Hf3Fe2CoPt6 in C2/m by r²SCAN => mean distance from Co to its 12 nearest neighbours 2.783 Å, mean distance from Fe to its 12 nearest neighbours 2.792 Å